Calculated properties

## TiNBr* dissociation into TiBr* and N* on the N/Ti-terminated TiN(100) surface
rev-vdW-DF2 results
remark: this method puts whole depositions too far uphill
reaction energy at infinite separation of the adsorbed species: 2.96 eV

## added Ir atom in a-SiCN:H (H content 39 at.%), Fermi level at the middle of the band gap
HSE06 on r²SCAN geometries results
remark: not checked against measurements; the glass is a bond-switching model
minimum-energy charge state q: 0.00 e

## zinc-blende Si0.5Ge0.5 [F-43m, cubic], H_i defect, an ordered alloy, charge -1, C3v symmetry, local vibrational mode: the 3rd highest of 3, mostly of atoms other than the defect's H, 2-fold degenerate
HSE06 at r²SCAN's lattice results
harmonic wavenumber for a supercell of 64 lattice sites with single-k-point sampling: 431 cm⁻¹

## clean α-Al2O3(0001), Cl atom (in Cl4Mo; bonded to Mo, and to Al of the surface; Cl-Mo 2.63 Å, Cl-surface Al 2.23 Å) of the adsorbed product of the step MoCl5 → MoCl4* + Cl*, surface concentration Γ = 0.73 nm⁻²
HSE06 ΔSCF on r²SCAN+rVV10 geometries results
remark: not checked against measurements; the product may have lower forms
Cl 2p3/2 binding energy shift relative to Cl bonded to H in gas-phase HCl: -3.03 eV